{"compound": "gallium(III) nitride (GaN)", "system": "Zn–vacancy defect pair (Zn_Ga–V_N), charge +1, spin 1/2, about Cs symmetry, nucleus: Ga with 4 N at 1.93 to 1.99 Å, 6.24 Å from the atom with the most spin", "method": "PBEsol on HSE06 geometries", "remark": "this charge is never the stable one; rough, as it's sensitive to the k-mesh; the isotropic part lacks core polarization", "isotropic hyperfine parameter a(⁶⁹Ga) [MHz]": 32.7, "b(⁶⁹Ga) (axial hf term, A∥ = a + 2b) [MHz]": 1.21}